First-principles data

Within r²SCAN, AgZnAl (Amm2, orthorhombic) is found to have a K0 of 99 GPa.